We ran transition-state theory on PBE0-D3(BJ) on r2SCAN+rVV10 geometries on one NH3 molecule in GeO2 in non-crystalline form (remark: not checked against measurements; a learned potential made the glass; may hold only below about 10^-8 Pa; uncertain by an order of magnitude or more; a real film may be far more permeable; in some cells a lower path may be missing, or one of the path's saddles is unconfirmed, so the barrier may be too low) and found that its lg P at 25 °C (permeability P in mol/(m·s·Pa), dilute permeant, median over 5 cells) is -21.7.

When one triplet O2 molecule in Na2Si2O5 in non-crystalline form (at one cell's bottleneck, in a ring of 4 Na, 2 Si and 6 O atoms, centred 1.42 Å from the nearest atom of the undisturbed glass, closest contact O to O 2.56 Å) is calculated with transition-state theory on r2SCAN+rVV10 (remark: not checked against measurements; a learned potential made the glass; bonds of the glass change; the search can miss sites where the gas takes an electron or reacts; uncertain by an order of magnitude or more; a real film may be far more permeable), the log10 of that cell's dilute-gas permeability in mol/(m s Pa) at 25 °C is -28.8, the log10 of that cell's dilute-gas permeability in mol/(m s Pa) at 200 °C is -23.7 and the log10 of that cell's dilute-gas permeability in mol/(m s Pa) at 400 °C is -21.0.